First-principles data

Compound & Case & Method & Remark & Result \\
\hline
amorphous Ga-Zn oxide (Ga:Zn = 2:1) & O atom (bonded to 2 Ga and 2 Zn; 2.76 Å from the defect) at interstitial H (charge -1; as H on metal; nearest metals Ga at 1.5 Å, Zn at 2.4 Å, Ga at 2.5 Å, Ga at 2.9 Å and Ga at 3.3 Å) & LAK on r²SCAN geometries & such values missed their lab check; a learned potential made the glass; usually not the lowest form at this charge & oxygen-17 quadrupolar coupling C_Q 2.33 MHz \\
amorphous In-Zn oxide (In:Zn = 5:1) & O atom (bonded to 4 In at 2.13 to 2.44 Å), defect-free, quenched sample 7 & LAK on r²SCAN geometries & such values missed their lab check; a learned potential made the glass & oxygen-17 quadrupolar coupling C_Q 2.01 MHz \\
amorphous In-Ga-Zn-O (In:Ga:Zn = 10:1:1) & O atom (bonded to 4 In; 3.50 Å from the defect) at interstitial H (charge -1; as H on metal; nearest metals In at 1.9 Å, In at 2.2 Å, Ga at 2.9 Å, Zn at 2.9 Å and In at 3.1 Å) & r²SCAN & such values missed their lab check; a learned potential made the glass; usually not the lowest form at this charge; the sign means little, as η is near 1 & oxygen-17 quadrupolar coupling C_Q 2.31 MHz; quadrupole asymmetry parameter η 0.92 \\
amorphous GaZnO_x (Ga/Zn = 1/5) & O atom (bonded to 2 Ga and 2 Zn; to 2 Ga and 1 Zn without the defect; 2.35 Å from the defect) at an O vacancy (charge 0; the missing O was bonded to 1 Ga and 3 Zn; nearest metals Zn at 1.6 Å, Ga at 1.6 Å, Zn at 2.4 Å, Zn at 2.4 Å and Ga at 3.2 Å) & HSE06 on r²SCAN geometries & such values missed their lab check; a learned potential made the glass & oxygen-17 quadrupolar coupling C_Q -3.52 MHz \\
amorphous In-Ga-Zn-O (In:Ga:Zn = 1:2:1) & O atom (bonded to 1 In and 2 Ga at 1.85 to 2.08 Å), melt-quench model no. 5, without defects & r²SCAN with semicore states & such values missed their lab check; a learned potential made the glass & oxygen-17 quadrupolar coupling C_Q 6.38 MHz \\
amorphous Ga-Zn oxide (Ga:Zn = 1:1) & O atom (bonded to 3 Ga and 1 Zn; 3.72 Å from the defect) at an O vacancy holding two H (charge +2; as one H on metal and a hydroxyl; the missing O was bonded to 2 Ga and 1 Zn; nearest metals Ga at 1.7 Å, Ga at 1.9 Å, Zn at 2.3 Å, Zn at 2.7 Å and Ga at 3.4 Å) & r²SCAN & such values missed their lab check; a learned potential made the glass & oxygen-17 quadrupolar coupling C_Q 3.95 MHz; quadrupole asymmetry parameter η 0.41 \\
amorphous In-Ga-Zn oxide (In:Ga:Zn = 4:1:1) & O atom (bonded to 3 In; 3.95 Å from the defect) at an O vacancy with one H 4.0 Å away (charge -1; as H on metal; the missing O was bonded to 4 In; the metals nearest to the vacant site are In at 1.7 Å, In at 1.9 Å, In at 2.0 Å, Zn at 3.7 Å and Ga at 3.8 Å) & LAK on r²SCAN geometries & such values missed their lab check; a learned potential made the glass; metals trap two of the electrons, and in HSE06 such forms are almost never as stable as charge +1 & oxygen-17 quadrupolar coupling C_Q 4.13 MHz \\
amorphous In-Ga-Zn-O (In:Ga:Zn = 5:1:6) & O atom (bonded to 3 In and 1 Zn; 3.97 Å from the defect) at interstitial H (charge +1; as a hydroxyl; nearest metals In at 2.5 Å, In at 2.6 Å, In at 2.7 Å, Ga at 2.7 Å and Zn at 3.0 Å) & LAK on r²SCAN geometries & such values missed their lab check; a learned potential made the glass & oxygen-17 quadrupolar coupling C_Q -2.24 MHz \\
amorphous GaZnO_x (Ga/Zn = 1/2) & O atom (bonded to 4 Zn; 2.66 Å from the defect) at interstitial H (charge -1; as H on metal; nearest metals Zn at 1.6 Å, Zn at 1.7 Å, Zn at 2.3 Å, Zn at 2.5 Å and Ga at 2.9 Å) & LAK on r²SCAN geometries & such values missed their lab check; a learned potential made the glass; usually not the lowest form at this charge & oxygen-17 quadrupolar coupling C_Q 2.99 MHz \\
amorphous InZnO_x (In/Zn = 1/2) & O atom (bonded to 3 In and 1 Zn at 2.06 to 2.20 Å), melt-quench model no. 7, without defects & r²SCAN with semicore states & such values missed their lab check; a learned potential made the glass & oxygen-17 quadrupolar coupling C_Q -0.91 MHz \\
amorphous InGaO_x (In/Ga = 1/5) & O atom (bonded to 3 Ga; 2.68 Å from the defect) at an O vacancy (charge +2; the missing O was bonded to 4 Ga; nearest metals Ga at 2.2 Å, Ga at 2.3 Å, Ga at 3.1 Å, Ga at 3.1 Å and Ga at 3.1 Å) & HSE06 on r²SCAN geometries & such values missed their lab check; a learned potential made the glass; includes a lasting rearrangement of the glass & oxygen-17 quadrupolar coupling C_Q 5.66 MHz \\
amorphous In-Ga oxide (In:Ga = 2:1) & O atom (bonded to 1 In and 2 Ga at 1.84 to 2.13 Å), defect-free, quenched sample 5 & LAK on r²SCAN geometries & such values missed their lab check; a learned potential made the glass & oxygen-17 quadrupolar coupling C_Q 5.32 MHz \\
amorphous In-Ga-Zn-O (In:Ga:Zn = 2:1:3) & O atom (bonded to 3 In and 1 Zn; 4.00 Å from the defect) at an O vacancy with one H 2.2 Å away (charge -1; as H on metal; the missing O was bonded to 1 Ga and 2 Zn; the metals nearest to the vacant site are In at 1.6 Å, In at 1.8 Å, Ga at 2.5 Å, Zn at 2.6 Å and Zn at 3.2 Å) & LAK on r²SCAN geometries & such values missed their lab check; a learned potential made the glass; the structure isn't a minimum in HSE06; metals trap two of the electrons, and in HSE06 such forms are almost never as stable as charge +1; includes a lasting rearrangement of the glass & oxygen-17 quadrupolar coupling C_Q 3.62 MHz \\
non-crystalline Ga$_{2}$O$_{3}$ & O atom (bonded to 3 Ga; 3.85 Å from the defect) (the lower in coupling of 2 such) at an O vacancy (charge +2; the missing O was bonded to 3 Ga; nearest metals Ga at 1.7 Å, Ga at 2.1 Å, Ga at 2.8 Å, Ga at 3.1 Å and Ga at 3.6 Å) & HSE06 on r²SCAN geometries & such values missed their lab check; a learned potential made the glass; includes a lasting rearrangement of the glass & oxygen-17 quadrupolar coupling C_Q 5.50 MHz \\
amorphous InGaO_x (In/Ga = 1/1) & O atom (bonded to 1 In and 2 Ga; 3.59 Å from the defect) at an O vacancy (charge +2; the missing O was bonded to 1 In and 2 Ga; nearest metals Ga at 2.2 Å, Ga at 2.3 Å, In at 2.5 Å, Ga at 2.8 Å and Ga at 3.6 Å) & LAK on r²SCAN geometries & such values missed their lab check; a learned potential made the glass & oxygen-17 quadrupolar coupling C_Q 4.82 MHz \\
amorphous In-Ga-Zn oxide (In:Ga:Zn = 1:1:2) & O atom (bonded to 1 In, 1 Ga and 2 Zn; 2.76 Å from the defect) at an O vacancy with one H 2.4 Å away (charge -1; as H on metal; the missing O was bonded to 1 In, 1 Ga and 2 Zn; the metals nearest to the vacant site are Zn at 1.5 Å, Zn at 1.6 Å, In at 2.0 Å, Ga at 3.0 Å and Ga at 3.6 Å) & HSE06 on r²SCAN geometries & such values missed their lab check; a learned potential made the glass; it may ionize in a larger cell; metals trap two of the electrons, and in HSE06 such forms are almost never as stable as charge +1; includes a lasting rearrangement of the glass & oxygen-17 quadrupolar coupling C_Q 3.43 MHz \\
amorphous In-Ga-Zn-O (In:Ga:Zn = 1:4:1) & O atom (bonded to 1 Ga and 2 Zn; 1.63 Å from the defect) at an O vacancy with one H 2.5 Å away (charge +1; as H on metal; the missing O was bonded to 3 Ga; the metals nearest to the vacant site are Ga at 1.8 Å, Ga at 2.2 Å, Ga at 2.3 Å, Zn at 2.8 Å and Ga at 3.1 Å) & LAK on r²SCAN geometries & such values missed their lab check; a learned potential made the glass & oxygen-17 quadrupolar coupling C_Q 4.53 MHz \\
non-crystalline In$_{2}$O$_{3}$ & O atom (bonded to 3 In; 2.75 Å from the defect) at interstitial H (charge -1; as a hydroxyl; nearest metals In at 2.5 Å, In at 2.6 Å, In at 2.8 Å, In at 2.9 Å and In at 3.0 Å) & r²SCAN & such values missed their lab check; a learned potential made the glass; it may ionize in a larger cell; metals trap two of the electrons, and in HSE06 such forms are almost never as stable as charge +1; includes a lasting rearrangement of the glass & oxygen-17 quadrupolar coupling C_Q 5.33 MHz; quadrupole asymmetry parameter η 0.28 \\
amorphous In-Ga-Zn-O (In:Ga:Zn = 3:1:1) & O atom (bonded to 2 In and 1 Ga; 1.59 Å from the defect) at interstitial H (charge -1; as a hydroxyl; nearest metals Ga at 2.4 Å, Zn at 2.5 Å, In at 2.6 Å, In at 2.8 Å and In at 2.9 Å) & LAK on r²SCAN geometries & such values missed their lab check; a learned potential made the glass; it may ionize in a larger cell; metals trap two of the electrons, and in HSE06 such forms are almost never as stable as charge +1; includes a lasting rearrangement of the glass & oxygen-17 quadrupolar coupling C_Q 2.53 MHz \\
amorphous In-Ga-Zn-O (In:Ga:Zn = 2:1:2) & O atom (bonded to 3 In and 1 Zn; 2.99 Å from the defect) at interstitial H (charge -1; as H on metal; nearest metals In at 1.8 Å, Zn at 1.9 Å, Ga at 2.7 Å, Zn at 2.8 Å and In at 3.6 Å) & r²SCAN & such values missed their lab check; a learned potential made the glass; usually not the lowest form at this charge; includes a lasting rearrangement of the glass & oxygen-17 quadrupolar coupling C_Q 4.40 MHz; quadrupole asymmetry parameter η 0.27 \\
amorphous InZnO_x (In/Zn = 1/1) & O atom (bonded to 4 In; 2.46 Å from the defect) at an O vacancy with one H 3.4 Å away (charge -1; as H on metal; the missing O was bonded to 3 In and 1 Zn; the metals nearest to the vacant site are Zn at 1.6 Å, In at 1.9 Å, In at 1.9 Å, In at 2.8 Å and In at 3.4 Å) & LAK on r²SCAN geometries & such values missed their lab check; a learned potential made the glass; it may ionize in a larger cell; metals trap two of the electrons, and in HSE06 such forms are almost never as stable as charge +1 & oxygen-17 quadrupolar coupling C_Q 2.27 MHz \\
amorphous In-Ga-Zn oxide (In:Ga:Zn = 1:3:6) & O atom (bonded to 1 Ga and 3 Zn; 3.25 Å from the defect) at interstitial H (charge -1; as H on metal; nearest metals Zn at 1.7 Å, Zn at 1.7 Å, Zn at 3.1 Å, Zn at 3.1 Å and Zn at 3.3 Å) & r²SCAN & such values missed their lab check; a learned potential made the glass; usually not the lowest form at this charge & oxygen-17 quadrupolar coupling C_Q 3.30 MHz; quadrupole asymmetry parameter η 0.36 \\
amorphous In-Ga-Zn-O (In:Ga:Zn = 2:3:1) & O atom (bonded to 3 In; 3.01 Å from the defect) at an O vacancy holding one H (charge -1; as H on metal; the missing O was bonded to 1 In, 2 Ga and 1 Zn; nearest metals Ga at 1.6 Å, Ga at 1.8 Å, Zn at 2.5 Å, In at 2.8 Å and Ga at 3.3 Å) & r²SCAN & such values missed their lab check; a learned potential made the glass; metals trap two of the electrons, and in HSE06 such forms are almost never as stable as charge +1 & oxygen-17 quadrupolar coupling C_Q 5.24 MHz; quadrupole asymmetry parameter η 0.20 \\
amorphous In-Ga-Zn-O (In:Ga:Zn = 5:1:3) & O atom (bonded to 2 In and 1 Ga; 3.10 Å from the defect) at an O vacancy holding one H (charge +1; as H on metal; the missing O was bonded to 4 In; nearest metals In at 2.0 Å, In at 2.0 Å, In at 2.3 Å, In at 3.6 Å and In at 3.6 Å) & r²SCAN & such values missed their lab check; a learned potential made the glass & oxygen-17 quadrupolar coupling C_Q 5.61 MHz; quadrupole asymmetry parameter η 0.37 \\
amorphous InZnO_x (In/Zn = 1/3) & O atom (bonded to 1 In and 2 Zn; 2.77 Å from the defect) at interstitial H (charge -1; as a hydroxyl; nearest metals In at 2.4 Å, In at 2.5 Å, Zn at 2.6 Å, Zn at 2.8 Å and In at 3.0 Å) & HSE06 on r²SCAN geometries & such values missed their lab check; a learned potential made the glass; it may ionize in a larger cell; metals trap two of the electrons, and in HSE06 such forms are almost never as stable as charge +1 & oxygen-17 quadrupolar coupling C_Q -2.76 MHz \\
amorphous In-Ga oxide (In:Ga = 3:1) & O atom (neighbours Ga at 1.87 Å (which has 4 O), Ga at 1.94 Å (3 O), In at 2.21 Å (6 O); 3.27 Å from the defect) at an O vacancy (charge 0; the missing O was bonded to 2 In and 2 Ga; nearest metals Ga at 1.5 Å, Ga at 1.7 Å, In at 2.5 Å, In at 2.7 Å and In at 3.6 Å) & HSE06 on r²SCAN geometries & such values missed their lab check; a learned potential made the glass & oxygen-17 quadrupolar coupling C_Q 4.55 MHz; quadrupole asymmetry parameter η 0.67 \\
non-crystalline InGaZnO$_{4}$ & O atom (bonded to 3 In and 1 Ga; 3.45 Å from the defect) at an O vacancy holding one H (charge -1; as H on metal; the missing O was bonded to 1 In, 2 Ga and 1 Zn; nearest metals Zn at 1.9 Å, Ga at 1.9 Å, In at 2.5 Å, Ga at 2.9 Å and Ga at 3.1 Å) & LAK on r²SCAN geometries & such values missed their lab check; a learned potential made the glass; it may ionize in a larger cell; metals trap two of the electrons, and in HSE06 such forms are almost never as stable as charge +1; includes a lasting rearrangement of the glass; the sign means little, as η is near 1 & oxygen-17 quadrupolar coupling C_Q 2.64 MHz \\
amorphous In-Ga-Zn-O (In:Ga:Zn = 3:2:1) & O atom (bonded to 2 In and 1 Ga; 3.14 Å from the defect) at an O vacancy holding one H (charge +1; as H on metal; the missing O was bonded to 1 In, 2 Ga and 1 Zn; nearest metals Ga at 1.8 Å, In at 2.0 Å, Ga at 2.6 Å, Zn at 3.1 Å and Ga at 3.2 Å) & HSE06 on r²SCAN geometries & such values missed their lab check; a learned potential made the glass & oxygen-17 quadrupolar coupling C_Q 4.59 MHz \\
amorphous Ga-Zn oxide (Ga:Zn = 5:1) & O atom (bonded to 2 Ga and 1 Zn; 2.38 Å from the defect) at an O vacancy holding two H (charge +2; as one H on metal and a hydroxyl; the missing O was bonded to 3 Ga; nearest metals Ga at 1.8 Å, Ga at 2.0 Å, Ga at 2.2 Å, Ga at 3.1 Å and Zn at 3.6 Å) & r²SCAN & such values missed their lab check; a learned potential made the glass & oxygen-17 quadrupolar coupling C_Q 5.34 MHz; quadrupole asymmetry parameter η 0.56 \\
amorphous In-Ga-Zn oxide (In:Ga:Zn = 1:1:4) & O atom (bonded to 2 In and 2 Zn at 1.96 to 2.19 Å), defect-free, quenched sample 5 & LAK on r²SCAN geometries & such values missed their lab check; a learned potential made the glass & oxygen-17 quadrupolar coupling C_Q -1.64 MHz \\
amorphous InZnO_x (In/Zn = 2/1) & O atom (bonded to 3 In and 1 Zn; 3.00 Å from the defect) at interstitial H (charge -1; as H on metal; nearest metals In at 1.8 Å, In at 1.8 Å, In at 3.2 Å, In at 3.5 Å and In at 3.6 Å) & LAK on r²SCAN geometries & such values missed their lab check; a learned potential made the glass; usually not the lowest form at this charge; includes a lasting rearrangement of the glass & oxygen-17 quadrupolar coupling C_Q 3.31 MHz \\